Calculated properties

- AgCaNiSi2 [I-4m2]: PET-OMat-S (machine-learned potential) lowest q = 0 optical phonon frequency ν_opt (minus sign if imaginary) 115.0 cm^-1
- I6LiNaZn2 [Cm]: GGA-PBEsol lowest q = 0 optical phonon frequency ν_opt (minus sign if imaginary) 19.05 cm^-1, one-third of the trace of the high-frequency dielectric tensor 4.326, long-wavelength index of refraction (isotropic average) 2.080
- Cs2GeP2 [Ibam], under biaxial strain of -2.4% in the (100) plane: HSE lowest q = 0 optical phonon frequency ν_opt (minus sign if imaginary) 37.35 cm^-1
- Ru2RhAl3 [Cmmm], on the lattice of Ru2NiAl3: SevenNet-l3i5 (machine-learned potential) lowest q = 0 optical phonon frequency ν_opt (minus sign if imaginary) 98.35 cm^-1
- HfS2 [R-3m]: vdW-DF3-opt1 lowest q = 0 optical phonon frequency ν_opt (minus sign if imaginary) 150.6 cm^-1
- BNbO4 [F-43m]: GGA-PBEsol lowest q = 0 optical phonon frequency ν_opt (minus sign if imaginary) 44.53 cm^-1, one-third of the trace of the high-frequency dielectric tensor 2.831, long-wavelength index of refraction (isotropic average) 1.683, birefringence Δn (n_e − n_o) 0.000
- Br4NbOTl [C2], at 1 GPa: r²SCAN+rVV10 lowest q = 0 optical phonon frequency ν_opt (minus sign if imaginary) 32.49 cm^-1
- Ag2BeSnTe4 [I-42m], +0.75% [100]/[001] shear strain: GGA-PBEsol lowest q = 0 optical phonon frequency ν_opt (minus sign if imaginary) 37.23 cm^-1
- Al3Ga2InP6 [P-4m2], at 0.5 GPa: r²SCAN lowest q = 0 optical phonon frequency ν_opt (minus sign if imaginary) 64.95 cm^-1, lattice thermal conductivity (κ_xx + κ_yy + κ_zz)/3 at room temperature 33.41 W/mK, phonon thermal conductivity perpendicular to the c-axis at room temperature 39.59 W/mK, κ_ph ∥ c at room temperature 21.04 W/mK, Tr(κ_L)/3 at room temperature with zero isotopic mass variance 33.95 W/mK
- SnTi [P6_3/mmc]: r²SCAN lowest q = 0 optical phonon frequency ν_opt (minus sign if imaginary) 121.4 cm^-1
- ClMg2N [R-3m]: r²SCAN lowest q = 0 optical phonon frequency ν_opt (minus sign if imaginary) 90.25 cm^-1, lattice thermal conductivity (κ_xx + κ_yy + κ_zz)/3 at room temperature 10.43 W/mK, phonon thermal conductivity perpendicular to the c-axis at room temperature 13.02 W/mK, κ_ph ∥ c at room temperature 5.268 W/mK, Tr(κ_L)/3 at room temperature with zero isotopic mass variance 10.89 W/mK
- CaZr2Pt2 [I4/mmm]: r²SCAN lowest q = 0 optical phonon frequency ν_opt (minus sign if imaginary) 104.0 cm^-1